DFT results

Nb₅Ga₃, (101)-cut slab, about 11 Å thick, with W for the outermost Nb
functional: DFT-HSE06
density of states within about 0.2 eV of the Fermi level: 0.568 states/eV per atom

Pd2AuSi4 [R-3m]
functional: DFT-PBEsol
density of states within about 0.2 eV of the Fermi level: 0.287 states/eV per atom

CoPd₂ [I4/mmm], (001) face, 16.6 Å film
functional: r2SCAN+rVV10
density of states within about 0.2 eV of the Fermi level: 0.701 states/eV per atom
spin polarisation near the Fermi level: -55.07 %
largest spin moment on one atom: 2.259 μB

AgTeSe₄ [P2/c], (110) face, 11.9 Å film
functional: DFT-PBEsol
density of states within about 0.2 eV of the Fermi level: 0.419 states/eV per atom

MgCo₄Ge₆ [I4̄2m], (001) face, 12.9 Å film
functional: DFT-r2SCAN
density of states within about 0.2 eV of the Fermi level: 0.364 states/eV per atom

Nb₄V₂Mo₃ [P3̄m1], (101̄0) face, 7.8 Å film
functional: MS-B86bl
density of states within about 0.2 eV of the Fermi level: 1.085 states/eV per atom

IrRhPd [P-3m1], (10-10) surface, 4.7 Å film
functional: r2SCAN+SOC
density of states within about 0.2 eV of the Fermi level: 1.457 states/eV per atom

NiAgCu2 [R-3m], (11-20) surface, 6.6 Å film
functional: DFT-HSE06
density of states within about 0.2 eV of the Fermi level: 0.254 states/eV per atom

Ca2Ir2In [P4/mbm], (100) surface, 6.9 Å film
functional: HSE12s
density of states within about 0.2 eV of the Fermi level: 0.464 states/eV per atom

KOsOCl4 [C2/m], sheet, 2 layers
functional: r2SCAN+D3(BJ)
density of states within about 0.2 eV of the Fermi level: 0.580 states/eV per atom

MnP-type nickel monogermanide, (110) face, 4.3 Å film
functional: optB86b-vdW
density of states within about 0.2 eV of the Fermi level: 0.713 states/eV per atom

Sr₄Mg₃Zn₂ [C2/m]
functional: SG4
density of states within about 0.2 eV of the Fermi level: 0.837 states/eV per atom

TiPSe, (001)-cut slab, about 12 Å thick (on the ordered crystal's own axes), with S for the outermost Se
functional: SOGGA
density of states within about 0.2 eV of the Fermi level: 0.461 states/eV per atom

Mo3Ag [Cmmm], (010) surface, 6.5 Å film
functional: r2SCAN+rVV10
density of states within about 0.2 eV of the Fermi level: 0.852 states/eV per atom

WRu₃ [I4/mmm], (100) face, 3.8 Å film
functional: DFT-r2SCAN
density of states within about 0.2 eV of the Fermi level: 1.514 states/eV per atom

Mg₄Pt₂InAl [P6̄m2]
functional: DFT-PBEsol
density of states within about 0.2 eV of the Fermi level: 0.336 states/eV per atom
shear modulus (Hill average): 40.55 GPa
Young's modulus (Hill average): 106.2 GPa
elastic constant C11: 166.4 GPa
elastic constant C12: 97.26 GPa
elastic constant C13: 45.96 GPa